Simulation summary

compound, case, theory, remark, result
Si_Mo substitutional defect at the coincidence-site interface of tetragonal-phase MoSi2(110) and Ta-terminated WC-structured TaN(0001), "interface supercell with 4:9 surface cells, twist 0.1°, TaN strain components 2.8% and 2.5%, 1 antisite atom per 0.71 nm²", r2SCAN, "not checked against measurements; an idealized interface, with no sites tried inside the TaN; the host has moments that may be an artifact; the conductor would break within itself first", free-surface segregation energy from a substitutional site in bulk MoSi2 (negative if bound) (antisite atom on the MoSi2 fracture surface) -4.60 eV
Mo substituting for Si at the coincidence interface of tetragonal MoSi2(110) with two sheets of graphene, "0.71 nm² per antisite atom, surface-cell ratio 4:13, rotation angle 13.9°, 2.1% and 1.8% strain applied to graphene", r2SCAN+rVV10, "not checked against measurements; an idealized interface, with no sites tried inside the graphene; may not be fully relaxed", free-surface segregation energy from a substitutional site in bulk MoSi2 (negative if bound) (antisite atom on the graphene fracture surface) 3.70 eV
Si substituting for Mo at the coincidence interface of tetragonal MoSi2(110) with bcc Ta(110), "1 antisite per 1.06 nm², 3:7 surface-cell coincidence, twist 24.7°, Ta strain 1.4% and -3.1%", r2SCAN, "not checked against measurements; an idealized interface, with no sites tried inside the Ta; the conductor would break within itself first", free-surface segregation energy from a substitutional site in bulk MoSi2 (negative if bound) (antisite atom on the Ta fracture surface) -5.31 eV
S substituting for Si at the coincidence interface of tetragonal MoSi2(110) with N-terminated wurtzite AlN(000-1), "Γ = 1/0.71 atoms/nm², 4:9 interface supercell, twisted by 0.1°, AlN lattice strained -2.8% and -3.1%", r2SCAN, "not checked against measurements; an idealized interface, with no sites tried inside the AlN; the conductor would break within itself first; the fracture surfaces are metastable", free-surface segregation energy from a substitutional site in bulk MoSi2 (negative if bound) (solute on the MoSi2 fracture surface) -3.74 eV
Mo substituting for Si at the coincidence interface of tetragonal MoSi2(110) with TiN(001), "interface supercell with 6:12 surface cells, twist 1.7°, TiN strain components 2.7% and -3.8%, 1 antisite atom per 1.06 nm²", r2SCAN, "not checked against measurements; an idealized interface, with no sites tried inside the TiN", free-surface segregation energy from a substitutional site in bulk MoSi2 (negative if bound) (antisite atom on the TiN fracture surface) 1.59 eV
Mo substituting for Si at the coincidence interface of tetragonal MoSi2(110) with Ru(0001), "1 antisite per 1.24 nm², 7:19 surface-cell coincidence, twist 4.2°, Ru strain 1.6% and 1.3%", r2SCAN, "not checked against measurements; an idealized interface, with no sites tried inside the Ru; the conductor would break within itself first", free-surface segregation energy from a substitutional site in bulk MoSi2 (negative if bound) (antisite atom on the Ru fracture surface) -1.45 eV